First-principles data

formula	space group	system	theory	computed band gap [eV]
TlAuBr4	C2/m	freestanding sheet, 3 monolayers	HSE	1.57
Mg3Y2Au4	P-3m1	(0001) surface, 9.5 Å film	HSE	0.00